At the r2SCAN+rVV10 level, the (211) surface of antipolar orthorhombic (Pbca) ZrO2 (long axis a, with water at a chemical potential of -1.5 eV from a free molecule's energy at 0 K, lowest termination found) (remark: this method missed its lab check) shows a surface energy of 1.48 J/m².

At the r2SCAN+rVV10 level, the (100) surface of polar orthorhombic (Pca21) HfO2 (polar axis c, bare, lowest termination found) (remark: not checked against measurements) shows a surface energy of 1.99 J/m².

According to r2SCAN+rVV10, the (001) surface of non-polar orthorhombic (Pbcn) Hf0.5Zr0.5O2 (with water at a chemical potential of -1.0 eV from a free molecule's energy at 0 K, lowest termination found) (remark: this method missed its lab check) has a surface energy of 0.93 J/m².